Simulation summary

Crystal & Symmetry & Case & Functional & Cell volume per atom [Å^3/atom] \\
\hline
half-Heusler FeSbV & - & - & DFT (PBEsol) & 15.6 \\
Ge3Si & P-4m2 & +3% biaxial strain in the (001) plane & MS2 & 22.9 \\